DFT results

According to r2SCAN, a tetragonal RuCuAl$_4$(100) slab [No. 97] (8.9 Å thick film) has a surface energy γ of 1.77 J/m2. At the AM05 level, a rhombohedral AlCu(10-10) slab [No. 166] (4.8 Å thick film) (remark: doubtful: it includes the strain energy of another functional's geometry) shows a surface energy γ of 1.44 J/m2. According to PBEsol, the (110) surface of RuNiAl2 [P4/mmm] (4.2 Å film) has a surface energy γ of 2.31 J/m2. According to PBE+D3(BJ), the (110) surface of stishovite (SiO2) [P42/mnm] (5.9 Å film) (remark: doubtful: it includes the strain energy of another functional's geometry) has a surface energy γ of 1.23 J/m2. Experiment gives SiO2 (phase not stated) a mean surface energy of 0.307 J/m² (silica). According to SevenNet-0 (machine-learned potential), a hR3-CaSi$_2$(10-11) slab (9.7 Å thick film) has a surface energy γ of 0.72 J/m2. At the PET-OMAD-S (machine-learned potential) level, an alpha-quartz GeO$_2$(0001) slab (17.1 Å thick film) shows a surface energy γ of 0.64 J/m2. At the r2SCAN level, a rhombohedral GeSb$_2$Se$_4$(11-20) slab [No. 166] (3.9 Å thick film) (remark: doubtful: it includes the strain energy of another functional's geometry) shows a surface energy γ of -0.19 J/m2. According to vdW-DF-cx, a cubic HfSiO$_4$(110) slab [No. 216] (11.6 Å thick film) (remark: doubtful: it includes the strain energy of another functional's geometry) has a surface energy γ of 1.62 J/m2.